First-principles data

Within r²SCAN+rVV10, the reaction Ru(EtCp)2 → C14H17Ru* + H* (by C-H scission; Ru(EtCp)2 = bis(ethylcyclopentadienyl)ruthenium) at a full inhibitor layer of ethanol (bound by EtOH → C2H5O* + ½ H2; 5.7 per nm²) on pristine Ru(0001) (slab cell with a surface area of 1.57 nm²) (remark: the inhibitors move aside, over an unknown barrier) is found to have a reacting C-H distance at the transition state of 1.53 Å, a reacting H-Ru distance at the transition state of 1.70 Å and a reacting C-Ru distance at the transition state of 2.30 Å.